| compound | space group | system | method | remark | result |
|---|---|---|---|---|---|
| CoF$_6$Ir | R$\bar{3}$, #148 | V$_\text{F}^{0}$, 32-site supercell | HSE | - | total magnetization of the cell 15 Bohr magnetons; largest atomic spin magnetic moment 2.734 Bohr magnetons |
| Ga<sub>7</sub>P<sub>3</sub>As<sub>3</sub>Sb | Imm2, no. 44 | iron-on-gallium substitution (site 7 of 7), 1 of 14 replaced | GGA-PBEsol | doubtful: the moment doesn't fit the electron count, so bands are partly filled on this k-mesh | total magnetization of the cell 3.566 Bohr magnetons; largest atomic spin magnetic moment 2.721 Bohr magnetons |
| TaCo4Ag | F-43m | Cu substituting for Ag, 1 in 4 | GGA-PBEsol | doubtful | total magnetization of the cell 11.34 Bohr magnetons |
| AgCr<sub>3</sub>O<sub>8</sub> | P-1, no. 2 | molybdenum-on-chromium substitution (6-fold site), 1 of 9 replaced | r2SCAN+rVV10 | - | total magnetization of the cell 9 Bohr magnetons; largest atomic spin magnetic moment 2.422 Bohr magnetons |
| Nb<sub>3</sub>TeCl<sub>7</sub> | - | neutral vacant chlorine site (site 2 of 3) in a sheet, 33 atoms/cell | HSE12 | - | total magnetization of the cell 1 Bohr magnetons |
| Na2SnBr4 | Cmmm | neutral Br vacancy (5-fold site), 28-atom cell | r²SCAN | - | total magnetization of the cell 1 Bohr magnetons; largest atomic spin magnetic moment 0.379 Bohr magnetons |
| chalcopyrite silver gallium selenide | I-42d, no. 122 | niobium-on-gallium substitution, 1 of 8 replaced | r2SCAN+D3(BJ) | - | total magnetization of the cell 1.972 Bohr magnetons; largest atomic spin magnetic moment 1.294 Bohr magnetons |
| ordered GaP<sub>0.25</sub>As<sub>0.75</sub> | P3m1, no. 156 | neutral phosphorus-on-gallium antisite defect (site 7 of 8), 48 atoms/cell | DD-r2SCANH | - | total magnetization of the cell 0.000 Bohr magnetons; largest atomic spin magnetic moment 0.000 Bohr magnetons |